crystal & symmetry & case & method & remark & result \\
\hline
ordered NbGe$_{0.5}$Sn$_{0.5}$ & P-6m2 & - & PBEsol & - & D(E) averaged from about 0.2 eV below to about 0.2 eV above E$_F$ 0.872 states/eV per atom \\
tantalum tungsten sulfide (TaWS$_4$) & P-6m2 & using the TaWSe$_4$ cell parameters & LAK & - & D(E) averaged from about 0.2 eV below to about 0.2 eV above E$_F$ 0.400 states/eV per atom \\
TiPtSTe3 & - & sheet, -1.5% biaxial strain in its plane & PBE & - & D(E) averaged from about 0.2 eV below to about 0.2 eV above E$_F$ 0.283 states/eV per atom \\
Sn (tin) & P6$_3$/mmc & - & LDA & - & D(E) averaged from about 0.2 eV below to about 0.2 eV above E$_F$ 0.036 states/eV per atom \\
intermetallic Au$_3$In & P-3m1 & - & PBEsol+SOC & - & D(E) averaged from about 0.2 eV below to about 0.2 eV above E$_F$ 0.364 states/eV per atom \\
tantalum tungsten oxide (TaWO$_5$) & Amm2 & +4.5% (100) biaxial strain & r²SCAN & - & D(E) averaged from about 0.2 eV below to about 0.2 eV above E$_F$ 0.347 states/eV per atom \\
TaW2N3 & R32 & +2% biaxial strain in the (0001) plane & PBEsol & - & D(E) averaged from about 0.2 eV below to about 0.2 eV above E$_F$ 0.467 states/eV per atom; energy relative to the unstrained structure 17.37 meV per atom; average in-plane stress (σ$_{xx}$ + σ$_{yy}$)/2 (tensile > 0) 13.07 GPa \\
TiN (titanium nitride) & - & +1% strain applied along the [001] axis & rSCAN & - & D(E) averaged from about 0.2 eV below to about 0.2 eV above E$_F$ 0.410 states/eV per atom; mean magnitude of the group velocity on the Fermi surface 7.270 10⁵ m/s; energy relative to the unstrained structure 1.556 meV per atom; uniaxial stress (tension positive) 5.489 GPa \\
intermetallic TaWCo$_6$ & P-6m2 & - & PBEsol & - & D(E) averaged from about 0.2 eV below to about 0.2 eV above E$_F$ 0.984 states/eV per atom; maximum spin magnetic moment on a single atom 0.009 μB \\
lithium cobalt arsenide (Li$_6$CoAs$_2$) & P-62m & - & PBEsol & doubtful & D(E) averaged from about 0.2 eV below to about 0.2 eV above E$_F$ 0.519 states/eV per atom \\
B2 nickel monoaluminide & - & - & r²SCAN & - & D(E) averaged from about 0.2 eV below to about 0.2 eV above E$_F$ 0.396 states/eV per atom; mean magnitude of the group velocity on the Fermi surface 7.628 10⁵ m/s \\
titanium niobium nitride (Ti$_2$Nb$_3$N$_5$) & C2/m & - & r²SCAN & - & D(E) averaged from about 0.2 eV below to about 0.2 eV above E$_F$ 0.408 states/eV per atom \\
K2CuFeF6 & P4/mmm & - & PBE & - & D(E) averaged from about 0.2 eV below to about 0.2 eV above E$_F$ 0.302 states/eV per atom; spin polarisation near the Fermi level -64.15 %; maximum spin magnetic moment on a single atom 3.678 μB \\
intermetallic HgZn$_2$In & F-43m & - & LDA & - & D(E) averaged from about 0.2 eV below to about 0.2 eV above E$_F$ 0.348 states/eV per atom; mean magnitude of the group velocity on the Fermi surface 16.31 10⁵ m/s \\
Pt$_3$NiGe$_2$Si$_2$ & Pm & - & PBE & - & D(E) averaged from about 0.2 eV below to about 0.2 eV above E$_F$ 0.300 states/eV per atom \\
intermetallic Sn$_2$AuIn & Fm-3m & - & PBE & doubtful & D(E) averaged from about 0.2 eV below to about 0.2 eV above E$_F$ 0.424 states/eV per atom; mean magnitude of the group velocity on the Fermi surface 7.476 10⁵ m/s \\